Crystal & Space group & Case & Functional & Remark & Highest phonon wavenumber at q = 0 (without LO–TO splitting) [cm-1] \\
\hline
YWF6 & Fm-3m & - & SevenNet-0 (machine-learned potential) & without LO-TO splitting & 618 \\
Sc3CoIn2 & P4/mmm & +2.4% biaxial strain in the (110) plane & DFT (PBEsol) & without LO-TO splitting & 258 \\
KLiZn3O4 & Cm & - & DFT (PBEsol) & without LO-TO splitting & 635 \\
Ti4S5Te3 & P3m1 & - & r2SCAN+rVV10 & without LO-TO splitting & 370 \\